## TiVSi2As2 (P4mm, No. 99)
r2SCAN results
shear modulus G: 111 GPa
Young's modulus: 266 GPa
Poisson ratio: 0.20
D_calc: 5.64 g/cm3
bulk modulus B: 146 GPa
universal anisotropy index A^U: 0.15

## LaAuGa (C2/m)
r2SCAN results
occupation n_4s per Ga atom: 1.2
occupied Ga 4s band center relative to the Fermi level: -6.32 eV
occupation n_4p per Ga atom: 2.3
occupied Ga 4p band center relative to the Fermi level: -2.21 eV

## CaCd4O5 (I4/m, No. 87)
r2SCAN results
occupation n_4d per Cd atom: 9.9
mean energy of the filled cadmium 4d states measured from the valence band edge: -6.72 eV
occupation n_2p per O atom: 5.3
mean energy of the filled oxygen 2p states measured from the valence band edge: -1.95 eV

## YPd2Pt (P4/mmm, No. 123)
r2SCAN results
Pd–Pt nearest-neighbor distance: 2.89 Å
Y–Pd nearest-neighbor distance: 2.89 Å

## CsHoS2 (P6_3/mmc, No. 194)
r2SCAN+rVV10 results
Bader partial charge averaged over Cs sites: 0.78 e
Bader partial charge averaged over Ho sites: 1.98 e
Bader partial charge averaged over S sites: -1.38 e

## Ca2Au3Al4Si (P-4m2, No. 115)
r2SCAN results
Ca 3d partial density of states at the Fermi level per eV per Ca atom: 0.40
Au 5d partial density of states at the Fermi level per eV per Au atom: 0.090
Al 3p partial density of states at the Fermi level per eV per Al atom: 0.44
Si 3p partial density of states at the Fermi level per eV per Si atom: 0.26

## monazite-type cerous arsenate
r2SCAN+U results
computed E_g: 1.91 eV

## Al3CrS6 (R3, No. 146)
r2SCAN results
occupation n_3p per Al atom: 1.7
occupation n_3d per Cr atom: 4.7
mean energy of the filled chromium 3d states measured from the valence band edge: -1.77 eV
occupation n_3p per S atom: 4.7
mean energy of the filled sulfur 3p states measured from the valence band edge: -2.61 eV